Simulation summary

Within r²SCAN, Pt6In2B in Fm-3m, No. 225 (remark: elastically unstable) is found to have a C11 of 257 GPa, a C12 of 187 GPa and a C44 of -9.8 GPa.
Within r2SCAN+rVV10, Ba4SnSbO in Cmcm is found to have a C44 of 11.5 GPa, a C55 of 21.6 GPa and a C66 of 14.7 GPa.
Ca5N2S2 in C2/m, No. 12 was studied in r²SCAN, where its C44 equals 46.9 GPa, its C55 equals 43.8 GPa, its C66 equals 43.7 GPa, its C15 equals -3.8 GPa, its C25 equals -4.6 GPa and its C35 equals 15.1 GPa.
Within r2SCAN+rVV10, C5H11N2O5P in P-1, No. 2 is found to have a C11 of 22.1 GPa, a C12 of 21.2 GPa, a C13 of 15.5 GPa, a C22 of 41.3 GPa, a C23 of 19.2 GPa and a C33 of 43.4 GPa.
Sr3Al2SnSi in Imm2 was studied in r²SCAN, where its C44 equals 24.5 GPa, its C55 equals 29.3 GPa and its C66 equals 33.7 GPa.
antimony sulfate in R-3, No. 148 was studied in r²SCAN (remark: elastically unstable), where its C11 equals 26.7 GPa, its C12 equals 25.2 GPa, its C13 equals 4.5 GPa, its C33 equals 15.6 GPa, its C44 equals 5.1 GPa and its C14 equals -2.9 GPa.
Nb6MnRh in Pm-3, No. 200 was studied in r²SCAN, where its C11 equals 355 GPa, its C12 equals 97.6 GPa and its C44 equals 66.1 GPa.
Within r2SCAN+rVV10, YPTeSe3 in P-1, No. 2 is found to have a C11 of 70.5 GPa, a C12 of 20.0 GPa, a C13 of 17.1 GPa, a C22 of 59.2 GPa, a C23 of 11.0 GPa and a C33 of 29.6 GPa.
Within r²SCAN, Cr3B2 in P4/mbm is found to have a C11 of 533 GPa, a C12 of 90.7 GPa, a C13 of 125 GPa, a C33 of 518 GPa, a C44 of 234 GPa and a C66 of 206 GPa.
Within r²SCAN, CaIrIn6 in P4/mmm, No. 123 is found to have a C11 of 93.0 GPa, a C12 of 41.3 GPa, a C13 of 48.4 GPa, a C33 of 93.1 GPa, a C44 of 21.2 GPa and a C66 of 26.0 GPa.
Within r²SCAN, Ba2Ga5Sn3 in C2/c is found to have a C11 of 68.6 GPa, a C12 of 28.6 GPa, a C13 of 50.8 GPa, a C22 of 85.6 GPa, a C23 of 22.8 GPa and a C33 of 71.3 GPa.
Sc2Zn2In in P4/mbm, No. 127 was studied in r²SCAN, where its C11 equals 145 GPa, its C12 equals 36.2 GPa, its C13 equals 73.8 GPa, its C33 equals 77.6 GPa, its C44 equals 78.2 GPa and its C66 equals 59.8 GPa.